DFT results

1. β-Si3N4, P incorporated on the Si sublattice next to C incorporated on the N sublattice, charge +1, spin 1/2, on the N site with 3 Si at a mean 1.73 Å, about Cs symmetry, nucleus: N with 3 Si at 1.73 to 1.75 Å, 2.82 Å from the atom with the most spin, mean of 2 alike: hybrid DFT (HSE06) ¹⁴N isotropic hyperfine coupling constant 7.45 MHz, nitrogen-14 anisotropic hyperfine parameter (A∥ − a)/2 4.01 MHz, C_Q(¹⁴N) -1.82 MHz, quadrupole asymmetry parameter 0.03, spin density integrated over the atom's Voronoi cell 0.071 electrons, l = 0 projected spin population in the atom's PAW sphere 0.003 electrons